DFT results

| Crystal | Case | Functional | Remark | Result |
|---|---|---|---|---|
| an O vacancy near the interface of SiO2 on Si0.75Ge0.25(110) strained to Si | 0.7 Å into the amorphous SiO2 from interface 1, at a site bonded to 2 Si | TASK | one site in one model; shallow levels aren't counted | stable charge across the gap of Si0.75Ge0.25 0.00 e |
| Si(001)-(2×1) surface terminated with hydrogen except at the reaction site | band of the symmetric Ge-H stretch of GeH3 bonded to Si (one mode per cell) at the reacting site after the step Ge2H6(g) → GeH3* + GeH3* (at the two atoms of one dimer (bare Si and bare Ge)), computational cell 2.4 nm² in area | rev-vdW-DF2 | the product may have lower forms | harmonic wavenumber 2037 cm-1 |